compound; symmetry; system; functional; remark; result
TaC; Fm-3m; interstitial Cl, Cl takes a site of C and pushes that atom out, under 1 bar of Cl2, if no compound forms; PBEsol on rescaled r2SCAN geometries; "not checked against measurements; the small cell strains the interstitial, raising its energy"; "log10 of the chlorine solubility (atoms per host atom) at 100 °C -115.7; log10 of the chlorine solubility (atoms per host atom) at 400 °C -66.0; log10 of the chlorine solubility (atoms per host atom) at 800 °C -42.8"
a-InZnO (In:Zn = 1:3); -; "Zn atom (bonded to 4 O; 3.61 Å from the defect) at an O vacancy (charge 0; the missing O was bonded to 1 In and 3 Zn; nearest metals Zn at 1.4 Å, Zn at 1.8 Å, In at 2.0 Å, Zn at 2.5 Å and Zn at 3.1 Å)"; r²SCAN; "not checked against measurements; a learned potential made the glass; the structure isn't a minimum in HSE06; with the core hole its sign may differ"; "initial-state chemical shift of the Zn 1s binding energy from its mean in the defect-free film 0.06 eV; Zn 1s BE shift (initial state only, same atom, defective minus pristine) 0.30 eV"
lanthanum–scandium co-doped tetragonal HfO₂ (P42/nmc), on 6.25% and 6.25% of cation sites respectively, with 3.12% of O sites vacant as compensation; -; zero stress, one Hf₂₈La₂Sc₂O₆₂ special quasirandom structure (SQS); HSE06 on r2SCAN+rVV10 geometries; "not checked against measurements; the tetragonal cell is distorted, and is tetragonal only on average"; "HOMO energy relative to the polar Pca2_1 phase, anion-aligned -0.08 eV; conduction-band offset relative to the polar Pca21 phase (anion-aligned) 0.78 eV"
pristine copper (111) substrate; -; S atom (bonded to H, and to 3 Cu of the surface) of intact adsorbed SH, coverage 1.14 × 10¹⁴ cm⁻²; r2SCAN on r2SCAN+rVV10 geometries; -; "Q_Bader of S (ground state) -0.34 e; Bader atomic charge q(S) in the core-hole final state, hole charge counted -0.35 e; number of electrons gained by the adsorbate on core-hole formation from Bader analysis, which overestimates the charge transfer 0.70"
thermal atomic layer deposition of Ir by exposing Ir(111) to (η⁵-C₅H₄Et)Ir(η⁴-1,3-C₆H₈), O₂ and CH₃OH in that order; -; doses: 10 Pa for 2 s then 100 Pa for 10 s then 100 Pa for 10 s, with 5 s purges, chd: 1,3-cyclohexadiene; a mean-field microkinetic model on RPBE//rev-vdW-DF2 (worse than guessing on published processes); "this model missed its lab check; the model has no sink for the precursor's carbon, so any that stays limits growth; etching; that may be false, as this functional puts deposition too far uphill; etching may be this functional's error"; "net Ir growth per cycle at 100 °C -40 atoms/nm²; net Ir growth per cycle at 200 °C -1300 atoms/nm²; net Ir growth per cycle at 300 °C -12000 atoms/nm²; net Ir growth per cycle at 400 °C -49000 atoms/nm²"
Pd/Si-terminated Fe2P-type Pd2Si(0001) roughened by 0.5 monolayer of its own atoms on random lattice sites; -; mean of 2 samples, cut with its top layer 1.75 Å above the next (Pd/Si) layer, termination variant 1, 145 Å² surface cell; LAK + Boltzmann transport; the same calculation in r2SCAN missed its lab check on pure metals; "1 − p, with p the Fuchs specularity parameter (0 for specular reflection) 0.709; Δρ·d per surface, thick-film limit 34.08 μΩ cm nm"
monoclinic hafnium dioxide; #14; Si_{Hf}–V_{O} complex, O site (3 × Hf, 2.04–2.14 Å), q = -2; r²SCAN; "such values missed their lab check, which had only other elements; the frozen core may make Hf's shifts 10 to 20% too large"; "Hf 4f XPS binding energy shift from the pristine host (initial-state approximation, one atom 2.4 Å away from the defect center) -0.72 eV; Hf 4f XPS binding energy shift from the pristine host (initial-state approximation, one atom 2.6 Å away from the defect center) -0.11 eV; Hf 4f XPS binding energy shift from the pristine host (initial-state approximation, one atom 3.9 Å away from the defect center) -0.37 eV; Hf 4f XPS binding energy shift from the pristine host (initial-state approximation, one atom 4.0 Å away from the defect center) -0.57 eV; Hf 4f XPS binding energy shift from the pristine host (initial-state approximation, one atom 4.3 Å away from the defect center) -0.58 eV"
the reaction RuCl4* + BH2* → RuCl3* + BH2Cl* on Ru(0001); -; -; rev-vdW-DF2; this method puts whole depositions too far uphill; reaction energy at infinite separation of the adsorbed species 0.39 eV
reorganized amorphous Si₃N₄ surface with NH₂ and NH terminations after HCl adsorption to a coverage of 1.7 nm⁻²; -; 1.16 nm² surface cell; r2SCAN+rVV10; "a rebuilt layer, which a real surface needn't reach; one patch of a glass that a learned potential made"; "mean Bader charge before the modification, lifted surface Si bonded to 1 Cl of the added atoms 3.19 e; mean Bader charge after the modification, lifted surface Si bonded to 1 Cl of the added atoms 3.17 e; mean intact Si–N back-bond length prior to modification for a raised surface Si atom that binds 1 added Cl 1.715 Å; Si–N bond length following modification, averaged over the intact back bonds of raised surface Si bonded to 1 added Cl 1.726 Å"
amorphous In-Ga oxide (In:Ga = 1:1); -; "In atom (bonded to 6 O; 2.38 Å from the defect) at interstitial H (charge -1; as a hydroxyl; nearest metals In at 2.4 Å, In at 2.5 Å, Ga at 2.8 Å, In at 2.9 Å and In at 3.0 Å)"; r²SCAN; "such values missed their lab check, which had only other elements; a learned potential made the glass; it may ionize in a larger cell; metals trap two of the electrons, and in HSE06 such forms are almost never as stable as charge +1; includes a lasting rearrangement of the glass"; "¹¹⁵In quadrupolar coupling constant C_Q -138 MHz; EFG tensor asymmetry 0.45"
gaseous HfF4(OMe2); -; name: (dimethyl ether)tetrafluorohafnium; ωB97M-V without VV10//ωB97X-D3(BJ); not checked against measurements; static isotropic electronic polarizability α_iso 9.85 Å3
α-quartz silicon(IV) oxide; #154; F_{O}–P_{Si} complex, charge +1, spin 1/2, about C1 symmetry, nucleus: P with 3 O at 1.53 to 1.55 Å, part of the defect and with the most spin; DD-PBE0 on HSE06 geometries; this charge is never the stable one; N↑ − N↓ in the atom's Voronoi cell 0.587 electrons
SiH3I adsorbed on Si-terminated TiSi(210) (axes b < c < a); -; -; rev-vdW-DF2; this method missed its lab check; "chemisorption or physisorption energy (negative if bound) -1.79 eV; formation energy (gas-phase references: SiH₄, HI, H₂) -2.44 eV"
gas-phase reaction ZrF4(OMe2) → ZrF4 + Me2O; -; -; ωB97M(2)//PBE0-D3(BJ); not checked against measurements; bond dissociation energy at 298 K (as an enthalpy) 84.4 kJ/mol
amorphous In-Ga oxide (In:Ga = 1:2); -; "O atom (bonded to 3 In and 1 Ga; to 2 In and 1 Ga without the defect; 2.74 Å from the defect) at an O vacancy (charge +2; the missing O was bonded to 4 In; nearest metals In at 2.0 Å, In at 2.2 Å, In at 2.5 Å, Ga at 3.2 Å and In at 3.5 Å)"; HSE06 on r2SCAN geometries; "such values missed their lab check; a learned potential made the glass; includes a lasting rearrangement of the glass"; C_Q(¹⁷O) 6.48 MHz
5-atom tungsten cluster on the (111) surface of silver; -; most stable configuration found, no reaction with the surface; r2SCAN+rVV10; "this method missed its lab check; rests on an intact structure that is metastable against reacting with the surface"; "energy gain per atom on clustering of isolated adatoms (positive if clustering is favorable) 2.92 eV; detachment energy of one atom to an isolated adatom 4.07 eV; formation energy per atom with respect to bulk metal 3.08 eV; cluster binding energy per atom with respect to atoms in vacuum (> 0 if bound) 5.27 eV; ΔE of fission into supported clusters of size 3 and 2 4.26 eV"
HfO2/nitrided SiO2 on Si(001); -; "O atom (bonded to 2 Si at 1.61 to 1.62 Å with an angle of 141°; 1.7 Å into the amorphous SiO2 from the Si/SiO2 interface at the channel's lower face) in a stack"; r2SCAN ΔSCF on HSE06 geometries; "atoms' shifts narrowly missed their lab check; one small model of the interface"; shift in oxygen 1s binding energy from the average for atoms inside the amorphous SiO₂ layer atop the channel 0.22 eV
2-atom Al cluster on TiN(111) capped by 1 ML NH occupying the N sites of the following layer; -; not reacted with the substrate; RPBE; "the same calculation in r2SCAN+rVV10 missed its lab check; an idealized termination"; energy of the heaped or upright form less the flat-lying form 0.99 eV
Ce-doped antipolar orthorhombic ZrO₂ (Pbca, 12.5% cation substitution, dopants filling neighboring cation planes one after another, planes normal to the polar-phase b axis); -; fully relaxed Zr₂₈Ce₄O₆₄ supercell; PBEsol; -; "shortest lattice parameter of the pseudocubic cell 5.084 Å; intermediate edge length of the pseudocubic cell 5.124 Å; max(a_pc, b_pc, c_pc) 5.276 Å"
La-doped, O-deficient tetragonal ZrO₂ (P42/nmc) with La on 6.25% of cation sites and compensating vacancies on 1.56% of O sites; -; epitaxially strained to the (001) plane of the polar phase at -1% biaxial strain, in its own lowest-energy orientation, single Zr₃₀La₂O₆₃ SQS; r2SCAN+rVV10; this method missed its lab check; "average clamped static dielectric constant 46.3; static permittivity normal to the film at fixed strain, with its fourfold axis in the film's plane 61.9; smallest principal component of the clamped static dielectric tensor 20.7; intermediate principal static dielectric constant at constant strain 52.7; highest principal static k value at fixed strain 65.5"
initially bare Ge(100), with buckled dimers (p(2×2)), after adsorbing 0.8 HCl per nm²; -; removal of one surface atom as GeCl(g), 1.28 nm² cell; rev-vdW-DF2//r2SCAN+rVV10; "not checked against measurements; an upper bound"; ΔE_removal at the most favorable site found, with any ligands drawn from the surface 3.92 eV
the gas-phase dissociative ionization e⁻ + FeBr(CO)2 → FeBr(CO)⁺ + CO + 2 e⁻; -; -; B2GP-PLYP-D3(BJ)//ωB97X-D3(BJ); "not checked against measurements; a ground state's spin is unsure; spin-contaminated"; thermochemical threshold at 0 K 8.86 eV
WSi2; -; step along [1-10] on the (110) surface, C11b structure, unreconstructed, one layer high, from the vicinal (1 1 -1) surface with terraces 7.8 Å wide, third lowest-energy edge termination in PBEsol at midway chemical potentials, whose least coordinated atom is W with 5 neighbours, with 1 fewer Si atom per period than the crystal and its terraces would have, for the Si atom with 9 neighbours within 3.13 Å; PBEsol; -; "outward displacement from the bulk position normal to the vicinal surface 0.12 Å; mean bond-length relaxation (d − d_bulk)/d_bulk 0.8 %"
gas-phase reaction [Sc(NHMe)3]2 → 2 Sc(NHMe)3; -; -; ωB97M(2)//PBE0-D3(BJ); not checked against measurements; dissociation enthalpy at 298 K 258.3 kJ/mol
ZrO₂/SiO₂ bilayer on (001) silicon; -; "Si atom (bonded to 4 Si at 2.35 to 2.37 Å; 7.2 Å into the Si from the Si/SiO2 interface at the channel's upper face) in a stack"; PBEsol ΔSCF on HSE06 geometries; "atoms' shifts narrowly missed their lab check; one small model of the interface; the frozen core made Si's shifts 12% too large in test molecules"; "Si 2p XPS peak shift towards higher binding energy from the average position inside the elemental silicon 0.00 eV; ΔE_B(Si 2p, initial state) relative to the Si interior mean 0.00 eV; ΔBE(Si 2p) from final-state screening (vs. silicon interior average) 0.00 eV"
CH₃CHCH₂* → CH₂CHCH₂* + H* on Rh(111) precovered with 4.0 CH₃C/nm²; -; surface cell area 1.01 nm²; harmonic transition-state theory on r2SCAN+rVV10//rev-vdW-DF2; "the same calculation in rev-vdW-DF2 missed its lab check on clean surfaces' barriers; any barrier to entering the layer is left out; the slab's lower magnetic state isn't used"; log10 of the unblocked reaction probability per gas-surface encounter at 300 °C (no blocking by the layer) 0.0
cyclo[CH(SiI3)CHCHCHCH] adsorbed on Si-terminated C54-TiSi2(111); -; -; rev-vdW-DF2; this method missed its lab check on binding energies; "ΔG_ads (harmonic approximation, 200 °C, 10 Pa) 0.60 eV; ΔG_ads (harmonic approximation, 300 °C, 10 Pa) 0.92 eV; ΔG_ads (harmonic approximation, 400 °C, 10 Pa) 1.24 eV"
Ti-doped polar orthorhombic Hf₀.₅Zr₀.₅O₂ (Pca2₁) with Ti on 6.25% of cation sites; -; (111) film under +2% biaxial strain, one quasirandom Hf₁₅Zr₁₅Ti₂O₆₄ supercell, lowest of the unconstrained polarization-reversal paths found, 32 f.u. reversed; HSE06 on r2SCAN+rVV10 geometries; not checked against measurements; polarization reversal barrier 35.6 meV per formula unit
polar orthorhombic (Pca21) ZrO2 with Si on 6.25% of the cation sites and Ce on 6.25% of the cation sites; -; stress-free, one quasi-random Zr28Si2Ce2O64 cell, single domain, axis 1 the long one and 3 along the polarization as counted from fluorite; PBEsol; not checked against measurements; "piezoelectric modulus d33 -3.1 pm/V; piezoelectric modulus d31 -4.3 pm/V; piezoelectric modulus d32 -3.8 pm/V; piezoelectric modulus d15 -3.4 pm/V; piezoelectric modulus d24 27.5 pm/V; d33,f of a substrate-clamped film along the c axis -5.36 pm/V"
hexagonal gallium mononitride; -; Os_{Ga}, μ_tot(q = +1) = 0 μB, μ_tot(q = 0) = 1 μB; HISS; such barriers missed their lab check, and real ones can be far lower; "nonradiative electron capture barrier in the Marcus approximation, charge state +1 before capture 0.01 eV; classical hole trapping barrier from configuration-coordinate potential energy curves, defect charge 0 before capture 2.34 eV; Marcus activation energy for hole capture by the defect in charge state 0 2.12 eV"
wurtzite Zn0.67Mg0.33O with Ga on 12.5% of the cation sites and compensating vacancies on 6.25% of the cation sites; -; stress-free, one quasi-random Zn23Mg16Ga6O48 cell, uniform polarization reversal through the layered hexagonal structure; LDA; -; switched charge density along c divided by two (P_s) 75.3 μC/cm2
dissociative ionization of gaseous WCl(NH₂) by electron impact to give WCl + NH₂⁺ + 2 e⁻; -; -; ωB97M-V//ωB97X-D3(BJ); "not checked against measurements; a ground state's spin is unsure"; thermochemical threshold at 0 K 15.30 eV